Computed values

| Crystal | Space group | Functional | Volume [Å³/atom] |
|---|---|---|---|
| Sc3Zn2In intermetallic | P4/mmm, no. 123 | DFT-LDA | 18.3 |